Calculated properties

a mean-field microkinetic model on optB88-vdW//rev-vdW-DF2 (worse than guessing on published processes) gives thermally activated ALD of MoSi<sub>2</sub> on the silicon-terminated (10-11) plane of its hexagonal form, dosing MoI<sub>4</sub> and then Si<sub>2</sub>H<sub>6</sub> (doses: 10 Pa for 2 s then 100 Pa for 10 s, with 5 s purges) (remark: this model missed its lab check; growth from the precursor alone may be false; saturation is unsure, as dense layers rebuild the surface; self-limited growth, off the film's composition) a net per-cycle Mo growth at 100 °C of 0.48 atoms/nm² and a net per-cycle Si growth at 100 °C of 0.29 atoms/nm².

a mean-field microkinetic model on r²SCAN+rVV10//rev-vdW-DF2 (worse than guessing on published processes) predicts that thermal ALD of Mo5Si3 on Si-terminated Mo5Si3(110) from Mo(CO)6, then Si2H6 (doses: 10 Pa for 2 s then 100 Pa for 10 s, with 5 s purges) (remark: this model missed its lab check; growth from the precursor alone may be false; the model has no sink for the precursor's carbon, so any that stays limits growth; unlimited, CVD-like growth from an endless supply of gas, off the film's composition) has a net per-cycle Mo growth at 400 °C of 0.21 atoms/nm² and a net per-cycle Si growth at 400 °C of 0.43 atoms/nm².